First-principles data

Formula & Space group & System & Method & Remark & Result & measured \\
\hline
AuAg12Sn6 & R-3 & neutral Ag interstitial, 38-atom cell, from the pure elements & PBEsol & - & E$_{form}$ -0.17 eV & - \\
Pt2Pd2Ni5 & C2/m & (100) surface, 10.4 Å film & r2SCAN & - & density of states N(E) averaged over approximately E$_{F}$ ± 0.2 eV 1.034 states/eV per atom; spin polarization near the Fermi level -72.58 %; maximum local spin moment 0.984 μ_B & - \\
Ga$_{8}$As$_{5}$Sb$_{3}$ & Pmm2 & neutral As$_{Ga}$ (site 1 of 6), simulation box of 32 atoms & PBEsol & doubtful & net spin magnetisation per cell 0.199 μ_B; maximum local spin moment 0.024 μ_B & - \\
Au$_{6}$NiMg & P4/mmm & Co$_{Ni}$, 1-in-4 replacement & r2SCAN & - & density of states N(E) averaged over approximately E$_{F}$ ± 0.4 eV 0.429 states/eV per atom; spin polarization near the Fermi level -19.06 %; net spin magnetisation per cell 2.675 μ_B; maximum local spin moment 2.094 μ_B & - \\
Co$_{9}$NbTa$_{2}$ (0001) & R$\bar{3}$m & 18.5 Å thick layer & HSE06 & - & density of states N(E) averaged over approximately E$_{F}$ ± 0.2 eV 0.229 states/eV per atom; spin polarization near the Fermi level 8.24 %; maximum local spin moment 1.771 μ_B & - \\
Mg$_{2}$STe & P3m1 & - & PET-MAD-S 1.6 (machine-learned potential) & - & incompressibility 44 GPa & - \\
ZnRbP (11$\bar{2}$0) & P$\bar{6}$m2 & 6.1 Å thick layer & MACE-MPA-0 (machine-learned potential) & - & E$_{surf}$ 0.43 J m-2 & - \\
LuH$_{2}$O$_{2}$Cl & Pnma & P$_{O}$ (site 1 of 2), 1-in-16 replacement & HSE06 & doubtful: the result may have an error that comes from the set-up or the analysis & maximum local spin moment 0.106 μ_B & - \\
GaNiHf (10$\bar{1}$0) & P$\bar{6}$2m & 17.6 Å thick layer & HSE06 & - & vacuum work function 4.06 eV & - \\
InPdPtSc & F$\bar{4}$3m & - & HISS+SOC & - & computed bandgap 0.00 eV & - \\
La$_{2}$CaTe$_{3}$ & P$\bar{3}$m1 & neutral La$_{Ca}$, simulation box of 24 atoms & HISS & - & density of states N(E) averaged over approximately E$_{F}$ ± 0.4 eV 0.429 states/eV per atom & - \\
SrCaNi3 & P3m1 & (11-20) surface, 8.0 Å film & r2SCAN & - & vacuum work function 2.99 eV & - \\
AgGaP2S6 & C2 & - & PET-OMat-S+D3(BJ) (machine-learned potential) & without LO-TO splitting & ω$_{max}$(Γ) 542 1/cm & - \\
Ir3Sn4 & R-3m & (10-11) surface, 7.1 Å film & PET-OMAD-S (machine-learned potential) & - & E$_{surf}$ 1.03 J m-2 & - \\
breyite (CaSiO3) & P-1 & Y substituting for Ca (site 1 of 3), 1 in 6 & r2SCAN & - & lattice parameter a 6.725 angstrom; b-axis length 6.698 angstrom; lattice constant c 9.289 angstrom; average distance from the dopant site to its 6 nearest neighbors 2.311 angstrom; ΔV$_{atom}$/V$_{atom}$ 1.181 % & - \\
CsRbZn2P2 & P-3m1 & (11-20) surface, 4.1 Å film & r2SCAN & - & EA 1.26 eV & - \\
InAgTe$_{2}$ & P2$_{1}$ & - & r²SCAN+rVV10 & doubtful: it includes the strain energy of another functional's geometry & heat of formation -0.29 eV atom⁻¹ & InAgTe2 (I-42d): formation enthalpy -123 kJ/mol \\
V3SiC & Cmcm & P substituting for C, 1 in 6 & HISS & - & density of states N(E) averaged over approximately E$_{F}$ ± 0.4 eV 0.385 states/eV per atom & - \\
Cu5Al4 & I4/mmm & Ni substituting for Cu (next to 4 Al and 8 Cu), 1 in 15 & HSE06 & - & density of states N(E) averaged over approximately E$_{F}$ ± 0.4 eV 0.208 states/eV per atom & - \\
CaSrBa$_{2}$S$_{4}$ & Cmmm & - & GAM & - & mean atomic volume 30.3 A^3/atom & - \\
CrZnSF5 & P1 & Al substituting for Zn (4-fold site), 1 in 4 & PBEsol & - & net spin magnetisation per cell 11 μ_B; maximum local spin moment 2.503 μ_B & - \\
MgCo2B2 & I4/mmm & (100) surface, 3.4 Å film & LDA & doubtful: it includes the strain energy of another functional's geometry & E$_{surf}$ 2.79 J m-2 & - \\
Sn$_{2}$Zn$_{2}$Sr (010) & P2$_{1}$/m & 9.0 Å thick layer & PBEsol+D3(BJ) & - & computed bandgap 0.00 eV & - \\
Pd$_{15}$Nb$_{2}$HfSi$_{3}$ & Cmmm & - & PBEsol & - & computed bandgap 0.00 eV & - \\